Calculated properties

crystal, symmetry, system, functional, result, observed
CsRbNi2F6, Fm-3m, -, hybrid DFT (HSE06), theoretical E_gap 5.97 eV, -
NaLiAg2I4, No. 10, -, hybrid DFT (HSE06), theoretical E_gap 1.91 eV, -
SrCaIn4P4, No. 164, -, HSEsol, magnetic moment 0.00 μB per atom, -
2H-BaMnO3, No. 194, -, DFT (r2SCAN), energy release (−ΔE) on reactive uptake of CO2 1.28 eV per molecule; CO2 uptake by weight in the first reaction step 18.3 %, -
TlInSnTe4, No. 82, -, r2SCAN+rVV10, average volume per atom 37.5 Å³ per atom, -
MnGeF8, No. 44, "double counting: following, kelvin: 600", "PBEsol+DMFT at 600 K, paramagnetic", "maximum persistent local moment μ_loc (one Cartesian component, paramagnetic DMFT) 3.0 Bohr magnetons; maximum instantaneous local moment along a single axis (DMFT) 3.11 Bohr magnetons", -
Na2PtS2, Cmc21, -, hybrid DFT (HSE06), magnetic moment 0.00 μB per atom, -
LiRh2Al, No. 225, -, DFT (PBEsol), formation energy -0.62 eV per atom, -
Na2TeBr6, No. 162, -, HSEsol, theoretical min. direct gap 3.27 eV; D_calc 3.60 g/cm^3, -
rocksalt CaS, No. 225, -, evGW0, theoretical E_gap 4.53 eV, band gap 4.4 eV (indirect)
tetragonal spinel CuCr2O4, -, transition: Curie, "r2SCAN disordered spins, mean field", mean-field TC from the disordered local moment (DLM) state 267 K, -
MnNbCl6, C2/c, -, r2SCAN+U+rVV10, D_calc 3.01 g/cm^3; energy above the lowest-energy combination of other phases 41 meV/atom, -
V2NiB2, No. 71, -, DFT (r2SCAN), average volume per atom 9.3 Å³ per atom, -
KHgBO3, No. 11, -, DFT (r2SCAN), average volume per atom 15.4 Å³ per atom, -
CaY2Se4, No. 227, -, hybrid DFT (HSE06), theoretical min. direct gap 3.05 eV, -
Mn2IrPt2Cu3, No. 123, -, DFT (r2SCAN), D_calc 13.78 g/cm^3; energy above the lowest-energy combination of other phases 51 meV/atom; crystal binding energy relative to isolated atoms 4.92 eV per atom; DOS at EF 0.45 per eV per atom, -